Calculated properties

## La3Ge2Si4 (C2/m, no. 12)
DFT-r2SCAN results
average atomic basin volume of lanthanum from Bader analysis: 22.9 Å³
average atomic basin volume of germanium from Bader analysis: 23.6 Å³
average atomic basin volume of silicon from Bader analysis: 21.9 Å³